DFT results

Crystal & Symmetry & System & Theory & Remark & Result \\
\hline
a-GaZnO (Ga:Zn = 2:1) & - & Zn atom (bonded to 4 O at 1.89 to 1.99 Å), melt-quench model no. 6, without defects & r²SCAN with semicore states & such values missed their lab check; a learned potential made the glass & quadrupole coupling C_Q of ⁶⁷Zn 17.7 MHz \\
reaction Ru(C6H6)(chd)* + O* → Ru(C6H6)* + cyclo[CH(O)CH2CH2CHCHCH]* on Ru(10-11) & - & chd: 1,3-cyclohexadiene & optB88-vdW//rev-vdW-DF2 & this method puts whole depositions too far uphill; an adsorbate's ring lies on the surface, and has nearly left its metal & reaction energy (each species adsorbed separately) -1.95 eV \\
cubic ZrN (zirconium nitride) & #225 & La diffusion via vacancies, substituting for Zr, as a complex with a vacant Zr site & PBEsol on r²SCAN geometries & the same calculation in r2SCAN missed its lab check & activation energy of diffusion at a fixed vacancy concentration 4.30 eV \\
regular Ge-Ge bond with added NH near the interface of nitrided GeO2 on Ge(001) & - & z = 1.1 Å into Ge, with z = 0 at interface 2 & HSE06 hybrid DFT & one site in one model; a lower structure may be missing; the defect moves or rebonds away from this site; not checked against measurements & passivation reaction energy (negative if exothermic) exchanging atoms with N2 molecules and H2 molecules (Fermi level at mid-gap of Ge) 0.00 eV; passivation reaction energy (negative if exothermic) from NH3, releasing H2 (Fermi level at mid-gap of Ge) 1.11 eV \\
4H-silicon carbide & - & Al at the Si position complexed with a Si-on-C antisite (AlSi–SiC), 4H polytype, charge +1, on the Si site with 4 C at 1.88 to 1.89 Å and the C site with 4 Si at 1.89 Å, atom: Al with 4 C at 1.92 to 2.25 Å and 4 Si at 2.47 to 2.57 Å, part of the defect & HSE06 ΔSCF on r²SCAN geometries & such values missed their lab check, which had only other elements & core-level Al 2p binding-energy shift (relative to Al on Si's site at charge -1) 1.77 eV \\
bixbyite-phase Y$_2$O$_3$(111) after hydroxylation, with 3.1 OH/nm² in bridging positions & - & F atom (in C2F3O2; bonded to C, and to Y of the surface) of the adsorbed product of the step OH* + CF3COOH → O2CCF3* + H2O, surface concentration Γ = 0.52 nm⁻² & PBEsol ΔSCF on r²SCAN+rVV10 geometries & not checked against measurements; the product may have lower forms & core-level F 1s binding-energy shift (relative to F bonded to C in gaseous CF3COOH) -1.68 eV \\
Re(0001) with 1.0 O per nm² on its terrace & - & etch step *Re + *O → ReO(g) (the Re is an adatom, and takes O from the terrace), 1.05 nm² cell & transition-state theory on r²SCAN+rVV10 & not checked against measurements; the products lie above the transition state & log10 of the rate constant of crossing the barrier in s⁻¹ (25 °C) -14.2; log10 of the rate constant of crossing the barrier in s⁻¹ (250 °C) -2.3; log10 of the rate constant of crossing the barrier in s⁻¹ (600 °C) 4.1 \\
alpha-Al2O3 & R-3c & vacancy of O next to a vacancy of O, net spin 1 μB at charge -1 and 0 μB at charge -2 & DD-r²SCAN & - & transition level above valence band (-1/-2) 8.76 eV; transition level below conduction band (-1/-2) 1.39 eV \\